| Crystal | Case | Theory | Remark | Result |
|---|---|---|---|---|
| RhCl(CO)2(a) → Rh(CO)2(a) + Cl(a) on the Rh(211) surface with a preadsorbed hydrogen density of 11.2 atoms/nm² | 1.07 nm² cell | harmonic transition-state theory on optB88-vdW//rev-vdW-DF2 | the same calculation in rev-vdW-DF2 missed its lab check on clean surfaces' barriers; the barrier may be too high, as the path starts above the reactants' lowest state; may be too fast, as any rise to the separated fragments isn't counted | log₁₀ of the forward rate constant kf (s⁻¹) at 200 °C 7.3; log₁₀ of the forward rate constant kf (s⁻¹) at 300 °C 8.3; log₁₀ of the forward rate constant kf (s⁻¹) at 400 °C 8.9 |
| reaction Ru(dmpd)2* → Ru(CH3C(CH)CHC(CH2)CH3)(dmpd)* + H* on Ru(0001) precovered with 1.3 dmpd per nm² | 1.59 nm² cell, dmpd: 2,4-dimethylpentadienyl | harmonic transition-state theory on r2SCAN+rVV10//rev-vdW-DF2 | the same calculation in rev-vdW-DF2 missed its lab check on clean surfaces' barriers; may be too fast, as any rise to the separated fragments isn't counted | log₁₀ of the forward rate constant kf (s⁻¹) at 200 °C 11.8; log₁₀ of the forward rate constant kf (s⁻¹) at 300 °C 12.2; log₁₀ of the forward rate constant kf (s⁻¹) at 400 °C 12.4 |
| dissociation of adsorbed Ir(CH3C(O)CHC(CH2)O) into Ir* and CH3C(O)CHC(CH2)O* on Ir(100) | - | harmonic transition-state theory on rev-vdW-DF2 | this method missed its lab check on barriers; the barrier may be too low, as DFT didn't follow the whole path | log₁₀ of the forward rate constant kf (s⁻¹) at 200 °C 5.3; log₁₀ of the forward rate constant kf (s⁻¹) at 300 °C 6.6; log₁₀ of the forward rate constant kf (s⁻¹) at 400 °C 7.5; log10 of the backward rate constant in site⁻¹ s⁻¹ at 300 °C and unit coverages 7.8 |
| CH3CH2OH(a) → CH2CH2OH(a) + H(a) on the Mo(110) surface with a preadsorbed chlorine density of 8.9 atoms/nm² | 1.12 nm² cell | harmonic transition-state theory on rev-vdW-DF2 | this method missed its lab check on clean surfaces' barriers; the layer rearranges into a higher form than its reference, and a lower one may exist | log₁₀ of the forward rate constant kf (s⁻¹) at 200 °C -6.1; log₁₀ of the forward rate constant kf (s⁻¹) at 300 °C -3.2; log₁₀ of the forward rate constant kf (s⁻¹) at 400 °C -1.1; log10 of the backward rate constant in site⁻¹ s⁻¹ at 300 °C and unit coverages 8.0; base-10 logarithm of the reaction probability per incident gas molecule at 300 °C, if not blocked by the layer -16.6 |